First-principles data

At the r²SCAN level, SrCa2NpN4 in Imma shows an electron mass (along b) of 3.5 m_e and an electron mass (along a) of 5.3 m_e.
According to r²SCAN, CaLa4Si3O13 in P63 has an electron mass (in the ab plane) of 4.7 m_e and an electron mass (along c) of 5.4 m_e.
At the r2SCAN+rVV10 level, TlCdSF in R-3m shows an electron mass (in the ab plane) of 0.24 m_e and an electron mass (along c) of 0.90 m_e.
At the r²SCAN level, Ca(HF2)2 (calcium hydrogen difluoride) in Fddd shows an electron mass (along a) of 0.58 m_e, an electron mass (along b) of 0.58 m_e and an electron mass (along c) of 0.60 m_e.
According to r2SCAN+rVV10, Ba3Pr2UAs6 in C2/m has an electron mass (along b) of 11 m_e, an electron mass (at 3° from a) of 13 m_e and an electron mass (at 3° from the normal to the ab plane) of 20 m_e.
At the r2SCAN+rVV10 level, C13H12BrF3O2 in P21 shows an electron mass (at 13° from a) of 10 m_e, an electron mass (along b) of 12 m_e and an electron mass (at 13° from the normal to the ab plane) of 18 m_e.
At the r²SCAN level, CuTa2O6 (copper(II) tantalate) in Pmmm shows an electron mass (along a) of 0.98 m_e and an electron mass (along b) of 1.7 m_e.
At the r²SCAN level, CsRbAl2F8 in R-3 shows an electron mass (in the ab plane) of 0.55 m_e and an electron mass (along c) of 0.60 m_e.
According to r2SCAN+U, LaCoF5 in C2/c has an electron mass (along a) of 48 m_e.
At the r2SCAN+rVV10 level, C2H7GdO8S in P-1 shows an electron mass (at 8° from b) of 27 m_e.
According to r2SCAN+U, Li2VBr4 in Cmmm has an electron mass (along c) of 1.4 m_e, an electron mass (along a) of 2.1 m_e and an electron mass (along b) of 23 m_e.
According to r2SCAN+U, V2OF5 in C2 has an electron mass (at 7° from the normal to the bc plane) of 12 m_e, an electron mass (at 7° from c) of 19 m_e and an electron mass (along b) of 20 m_e.
According to r²SCAN, BaPtF6 (barium hexafluoroplatinate) in R-3m has an electron mass (in the ab plane) of 3.3 m_e and an electron mass (along c) of 1.9 m_e.
At the r²SCAN level, KAsO3 in Pbcn shows an electron mass (along c) of 0.52 m_e, an electron mass (along b) of 0.63 m_e and an electron mass (along a) of 0.66 m_e.
According to r2SCAN+rVV10, Tl3PrPm2Te6 in C2/m has an electron mass (along a) of 0.40 m_e, an electron mass (along b) of 0.41 m_e and an electron mass (normal to the ab plane) of 3.4 m_e.
According to r2SCAN+rVV10, Rb3Tl3SrBr8 in R-3m has an electron mass (in the ab plane) of 0.47 m_e and an electron mass (along c) of 1.0 m_e.
At the r2SCAN+rVV10 level, Sr2US4 in Pbam shows an electron mass (along c) of 2.2 m_e, an electron mass (along b) of 3.7 m_e and an electron mass (along a) of 4.8 m_e.
At the r2SCAN+rVV10 level, AgPSe2 in P212121 shows an electron mass (along a) of 0.82 m_e, an electron mass (along c) of 1.2 m_e and an electron mass (along b) of 2.6 m_e.
According to r²SCAN, TlGeIrO6 in P-31c has an electron mass (in the ab plane) of 0.75 m_e and an electron mass (along c) of 12 m_e.
According to r2SCAN+rVV10, Rb2TiPoS2 in Cmcm has an electron mass (along c) of 0.35 m_e, an electron mass (along a) of 9.4 m_e and an electron mass (along b) of 10 m_e.
According to r2SCAN+rVV10, C8H10ClN3O in P-1 has an electron mass (at 6° from a) of 2.5 m_e, an electron mass (at 19° from [011]) of 13 m_e and an electron mass (at 12° from [01−1]) of 48 m_e.
According to r2SCAN+rVV10, Ca2PbSnTe4 in I4/mmm has an electron mass (in the ab plane) of 0.13 m_e and an electron mass (along c) of 0.66 m_e.
At the r2SCAN+rVV10 level, RbTmMgTe3 in Cmcm shows an electron mass (along a) of 0.21 m_e, an electron mass (along c) of 1.1 m_e and an electron mass (along b) of 1.2 m_e.
At the r2SCAN+rVV10 level, C10H12N2O6S2 in P21/c shows an electron mass (along c) of 0.74 m_e and an electron mass (along b) of 4.2 m_e.
At the r2SCAN+rVV10 level, CsTlTcCl6 in P-31c shows an electron mass (in the ab plane) of 13 m_e and an electron mass (along c) of 17 m_e.
According to r2SCAN+rVV10, KSrBi in Pnma has an electron mass (along a) of 0.14 m_e, an electron mass (along b) of 0.17 m_e and an electron mass (along c) of 0.20 m_e.
At the r2SCAN+U level, BaLaNiNbO6 in P1 shows an electron mass (at 5° from a) of 2.3 m_e, an electron mass (at 6° from b) of 6.5 m_e and an electron mass (at 3° from the normal to the ab plane) of 16 m_e.
According to r²SCAN, nalipoite (NaLi2PO4) has an electron mass (along b) of 0.55 m_e, an electron mass (along c) of 0.59 m_e and an electron mass (along a) of 0.60 m_e.
At the r²SCAN level, Li3SrVN3 in R-3 shows an electron mass (in the ab plane) of 3.7 m_e and an electron mass (along c) of 5.5 m_e.
At the r2SCAN+rVV10 level, C5H3BrO2 in P21/c shows an electron mass (along a) of 1.8 m_e and an electron mass (along b) of 2.6 m_e.
At the r²SCAN level, Cd2ScPaO6 in R3 shows an electron mass (in the ab plane) of 0.52 m_e and an electron mass (along c) of 0.57 m_e.
According to r²SCAN, Hf2FePtSb2 in I-42d has an electron mass (in the ab plane) of 2.0 m_e and an electron mass (along c) of 2.1 m_e.